{"compound": "ferroelectric orthorhombic HfO₂", "system": "C(O)-Vac(O), most stable configuration on the diffusion path", "method": "HSE06", "remark": "a rival form or path lies close; not checked against measurements", "relaxation volume (charge 0) [Å³]": 3.9}
{"compound": "4H-SiC", "system": "Vac(C)-Hᵢ, most stable configuration of each charge state", "method": "r2SCAN", "remark": "not checked against measurements", "relaxation volume (charge +3, Fermi level at the valence band top) [Å³]": 3.6, "relaxation volume (charge +3, Fermi level at the conduction band bottom) [Å³]": 4.7, "slope of the formation energy with tensile biaxial strain in the (001) plane (charge +3, Fermi level at the valence band top) [meV/%]": -171, "slope of the formation energy with tensile strain under uniaxial stress along [100] (charge +3, Fermi level at the valence band top, minimum over orientations) [meV/%]": -78, "slope of the formation energy with tensile strain under uniaxial stress along [100] (charge +3, Fermi level at the valence band top, maximum over orientations) [meV/%]": -63}
{"compound": "diamond cubic Si", "space_group": "Fd-3m", "system": "Ga on Si's site, in its lowest form at each charge", "method": "DD-r²SCAN", "relaxation volume (charge -1, Fermi level at the valence band top) [Å³]": 2.8, "relaxation volume (charge -1, Fermi level at the conduction band bottom) [Å³]": 5.5, "slope of the formation energy with tensile biaxial strain in the (001) plane (charge -1, Fermi level at the valence band top) [meV/%]": -22, "slope of the formation energy with tensile strain under uniaxial stress along [110] (charge -1, Fermi level at the valence band top) [meV/%]": -10}
{"compound": "alpha-GaN", "system": "Ti(Ga) center, most stable configuration of each charge state", "method": "HSE06", "remark": "not checked against measurements", "relaxation volume (charge 0) [Å³]": 3.4, "slope of the formation energy with tensile biaxial strain in the (001) plane (charge 0) [meV/%]": -90, "slope of the formation energy with tensile strain under uniaxial stress along [100] (charge 0, minimum over orientations) [meV/%]": -37, "slope of the formation energy with tensile strain under uniaxial stress along [100] (charge 0, maximum over orientations) [meV/%]": -18}